Crystal	Space group	Method	Result
SnZn2SiAs4	I-42m	r2SCAN	CBM effective mass 0.16 m_e
Mg16PtZn12	Cm	r2SCAN	density of states at the Fermi energy including spin-orbit interaction 0.29 per eV per atom; cohesive energy including spin-orbit coupling 1.87 eV/atom